Simulation summary

Q: What does r2SCAN give for trigonal Pa3Os2RhP3 (P3m1, #156) (wavelength: 633, thickness: 10)?
A: The CIE 1976 a,b chroma is 3, the solar absorptance of a flat surface is 44 %, the visible light transmittance of a 10 nm thick film is 18 % and the spectral width of the hyperbolic region is 0.09 eV.

Task: estimate the r2SCAN result for orthorhombic LuPtGe (Pnma, #62) (wavelength: 633, thickness: 10).
Answer: CIE 1976 a,b chroma 4, solar absorptance of a flat surface 49 %, visible light transmittance of a 10 nm thick film 33 % and spectral width of the hyperbolic region 0.00 eV

Q: What does r2SCAN give for hexagonal PaNiP (P6_3/mmc, #194) (wavelength: 633, thickness: 10)?
A: The CIE 1976 a,b chroma is 6, the solar absorptance of a flat surface is 48 %, the visible light transmittance of a 10 nm thick film is 20 % and the spectral width of the hyperbolic region is 0.00 eV.